r2SCAN with HSE06 band edges predicts that the TaC–3C-SiC(110) interface (remark: this method failed its lab check) has an electron barrier of 0.34 eV and a hole barrier of 1.88 eV.

r2SCAN with HSE06 band edges gives the VPd2–InGaAs2(110) interface (remark: this method failed its lab check) an electron barrier of 0.03 eV and a hole barrier of 0.49 eV.

r2SCAN with HSE06 band edges gives the NbGa3–AlN(10-10) interface (remark: this method failed its lab check) an electron barrier of 2.15 eV and a hole barrier of 3.46 eV.

r2SCAN with HSE06 band edges predicts that the Gd3Si5–AlSb(110) interface (remark: this method failed a lab check: a barrier's change between two contacts on one III–V crystal; this method failed a lab check: a barrier's change between two nitrides or other such compounds on Si or Ge; 4f levels left out) has an electron barrier of 0.82 eV and a hole barrier of 0.75 eV.

r2SCAN+rVV10 with HSE06 band edges predicts that a bcc W(100)/rhombohedral GeTe(11-20) stack (remark: this method failed a lab check: a barrier's change between two metals on one substrate) has an electron barrier of 0.57 eV.

r2SCAN with HSE06 band edges predicts that the PdCu–InGaP2(001) interface (remark: this method failed its lab check) has an electron barrier of 0.87 eV and a hole barrier of 0.86 eV.

r2SCAN+rVV10 with HSE06 band edges predicts that monolayer TiS3 on Re(10-10) (remark: the sheet didn't stay whole; this method failed a lab check: a barrier's change between two contacts, against spectra) has an electron barrier of 0.009 eV and a hole barrier of 1.106 eV.

r2SCAN with HSE06 band edges gives the NiSb–3C-SiC(100) interface (remark: this method failed its lab check) an electron barrier of 0.68 eV and a hole barrier of 1.55 eV.

r2SCAN with HSE06 band edges predicts that LaTe on GaN(000-1) (remark: this method failed its lab check) has an electron barrier of 1.73 eV and a hole barrier of 1.42 eV.

r2SCAN with HSE06 band edges gives the Er5Si3–Si(100) interface, with In segregation (remark: this method failed its lab check; 4f levels left out) an electron barrier of 0.26 eV and a hole barrier of 0.86 eV.

r2SCAN+rVV10 with HSE06 band edges gives a fcc Ni(111)/rock-salt NaI(110) stack (remark: this method failed a lab check: a barrier's change between two metals on one substrate) an electron barrier of 1.57 eV and a hole barrier of 2.90 eV.

r2SCAN+rVV10 with HSE06 band edges gives an orthorhombic YSi(111)/cubic InSb(110) stack (remark: this method failed a lab check: a barrier's change between two metals on one substrate) an electron barrier of -0.26 eV and a hole barrier of 0.34 eV.

r2SCAN+rVV10 with HSE06 band edges predicts that P63/mmc Ti(0001) on P6322 BaAl2O4(0001) (remark: this method failed a lab check: a barrier's change between two metals on one substrate) has an electron barrier of 1.20 eV and a hole barrier of 4.44 eV.

r2SCAN with HSE06 band edges predicts that the TiCu2Al–InAlAs2(001) interface (remark: this method failed its lab check) has an electron barrier of 0.30 eV and a hole barrier of 1.06 eV.

r2SCAN+rVV10 with HSE06 band edges predicts that an Au(111) coating on Li2O(111) has an electron barrier of 5.42 eV.

r2SCAN with HSE06 band edges gives the PtGe2–GaN(10-10) interface (remark: this method failed its lab check) an electron barrier of 1.00 eV and a hole barrier of 2.16 eV.

r2SCAN+rVV10 with HSE06 band edges predicts that monolayer MoTe2 on CoSi2(110) (remark: this method failed a lab check: a barrier's change between two contacts, against spectra) has an electron barrier of 0.516 eV and a hole barrier of 0.859 eV.

r2SCAN+rVV10 with HSE06 band edges gives a tetragonal MnPd(110)/orthorhombic MoO3(100) stack (remark: this method failed a lab check: a barrier's change between two metals on one substrate) an electron barrier of 0.28 eV and a hole barrier of 2.92 eV.

r2SCAN+rVV10 with HSE06 band edges gives a tetragonal Hf3Si2(111)/tetragonal AgLaOS(103) stack (remark: this method failed a lab check: a barrier's change between two metals on one substrate) an electron barrier of 0.59 eV and a hole barrier of 1.80 eV.

r2SCAN with HSE06 band edges gives the BePd–ZnO(10-10) interface (remark: this method failed its lab check) an electron barrier of -0.53 eV and a hole barrier of 3.03 eV.

r2SCAN+rVV10 with HSE06 band edges predicts that the ZrSiS/SnSe2 monolayer junction (remark: this method failed a lab check: a barrier's change between two contacts, against spectra) has an electron barrier of 0.213 eV and a hole barrier of 1.222 eV.

r2SCAN+rVV10 with HSE06 band edges gives a Sb(0001) coating on LiCl(001) an electron barrier of 4.25 eV.

r2SCAN with HSE06 band edges predicts that the YPd3–O-terminated diamond(110) interface (remark: this method failed its lab check) has an electron barrier of 3.02 eV and a hole barrier of 2.28 eV.

r2SCAN+rVV10 with HSE06 band edges gives monolayer GaTe on Sn(100) (remark: this method failed a lab check: a barrier's change between two contacts, against spectra) an electron barrier of 0.643 eV and a hole barrier of 1.479 eV.

r2SCAN+rVV10 with HSE06 band edges gives a L12 ScRh3(100)/orthorhombic YCuS2(100) stack (remark: this method failed a lab check: a barrier's change between two metals on one substrate) an electron barrier of 0.98 eV and a hole barrier of 1.67 eV.

r2SCAN+rVV10 with HSE06 band edges gives an Au(111) coating on corundum-structured Al2O3(01−12) an electron barrier of 4.73 eV. In the lab, Au on Al2O3 (amorphous) shows a Schottky barrier for electrons of 4.1 eV (ALD film on (100) Si, not crystallized, internal photoemission).

r2SCAN+rVV10 with HSE06 band edges gives a cubic ZrIr3(110)/orthorhombic LaCrO3(100) stack (remark: this method failed a lab check: a barrier's change between two metals on one substrate) an electron barrier of 2.10 eV and a hole barrier of 2.31 eV.

r2SCAN with HSE06 band edges predicts that the CoSi2–In2AsP(001) interface (remark: this method failed a lab check: a barrier's change between two contacts on one III–V crystal; this method failed a lab check: a barrier's change between two nitrides or other such compounds on Si or Ge) has an electron barrier of 0.06 eV and a hole barrier of 0.69 eV.

r2SCAN+rVV10 with HSE06 band edges predicts that Fm-3m Cu(111) on R-3m RbNdS2(0001) (remark: this method failed a lab check: a barrier's change between two metals on one substrate; 4f levels left out) has an electron barrier of 2.80 eV and a hole barrier of 0.28 eV.

r2SCAN+rVV10 with HSE06 band edges gives a tetragonal Ta2Si(101)/trigonal Sm2O2Se(01-11) stack (remark: this method failed a lab check: a barrier's change between two metals on one substrate; 4f levels left out) an electron barrier of 1.16 eV and a hole barrier of 1.81 eV.

r2SCAN+rVV10 with HSE06 band edges gives a Ni(111) coating on zinc blende-structured BN(110) an electron barrier of 3.16 eV.

r2SCAN+rVV10 with HSE06 band edges predicts that Cmcm LaRh(010) on Cmcm AgCuS(010) (remark: this method failed a lab check: a barrier's change between two metals on one substrate) has an electron barrier of 0.48 eV and a hole barrier of 0.65 eV.